Calculated properties

Al₂NiY in Cmcm, orthorhombic | r²SCAN+rVV10 | enthalpy of formation -0.69 eV per atom
BiY₆P₂Te₃ in P-1, triclinic, Gd_{Y} (next to 1 Bi, 2 P and 3 Te), on 1 of 18 sublattice sites | DFT-PBEsol | substitution energy E_sub -0.05 eV
Pt₃CoPd₄Fe in Cm, monoclinic | HISS | DOS within ~0.4 eV of EF 0.358 states/eV per atom | spin polarisation of the electronic states near the Fermi level -42.03 % | maximum local spin moment 3.827 μB
Co₂TeO₃Cl₂ in P2₁/m, monoclinic | r²SCAN+rVV10 | maximum local spin moment 2.591 μB
RuWV, slab cut parallel to the (100) plane, ≈8-Å-thick layer | DFT (LDA) | DOS within ~0.2 eV of EF 0.974 states/eV per atom
Mn2Sn3Pb in Fmm2 | MACE-MPA-0 (machine-learned potential) | B0 46 GPa
Si₂CGe in Pmc2₁, orthorhombic, V_{Si} (q = 0) (site 3 of 4), periodic cell with 32 atoms | hybrid DFT (HSE06) | DOS within ~0.4 eV of EF 0.095 states/eV per atom
AuMgBaSi₂ in F222, orthorhombic | DFT-PBEsol (remark: doubtful: it relaxed to a cell whose proportions differ from the given one's by over 8%) | average volume per atom 21.4 Å³/atom
NiHfGe₂ in P4/nmm, tetragonal, Hf_{Ni} (q = 0), 32-atom host supercell, chemical potentials taken from the elemental phases | DFT (r2SCAN) | ΔEf 1.11 eV
Ag₃PTe₂S₂ in Pc, monoclinic | SCAN+rVV10 (remark: doubtful: it includes the strain energy of another functional's geometry) | mixing energy relative to Ag₃PS₄ and Ag₃PTe₄ in the Pmn21 structure 22.37 meV per atom
PtHf₂Se₄Te₂, Sb_{Te} (next to 2 Hf and 1 Pt) in a sheet, on 1 of 10 sublattice sites | r²SCAN+D3(BJ) (remark: doubtful) | workfunction 4.83 eV
InPt₂U₂ (100) surface in P4/mbm, tetragonal, 11.5 Å thick film | DFT (LDA) (remark: not the ground state) | DOS within ~0.2 eV of EF 2.880 states/eV per atom | spin polarisation of the electronic states near the Fermi level 66.84 % | maximum local spin moment 2.273 μB
theta-Al₂O₃ (100) surface, 5.7 Å thick film | DFT (r2SCAN) | electron affinity 2.13 eV; vs lab value: Al2O3 (phase not stated): electron affinity 1 eV
TiPbO₃ in C2/c, monoclinic, Ge_{Pb} (site 2 of 2), on 1 of 8 sublattice sites | DFT-PBEsol | lattice parameter a 11.27 Å | unit cell dimension b 10.29 Å | lattice constant c 6.000 Å | average distance from the impurity site to the 4 nearest atoms 2.093 Å | atomic volume change ΔΩ/Ω0 -1.496 %
Bi₃SbSe₆ (010) surface in P2₁/m, monoclinic, 6.1 Å thick film | DFT-PBEsol | surface energy per unit area 0.41 J m-2
ZrS₂ in C2/m, monoclinic, Se_{S} (site 2 of 3), dopant: Se, 8.33% | SCAN0 | computed largest spacing between adjacent energy levels near the Fermi level 2.575 eV | computed ε(lowest unoccupied) − ε(highest occupied) 2.575 eV; vs lab value: undoped ZrS2 (P-3m1): band gap 1.82 eV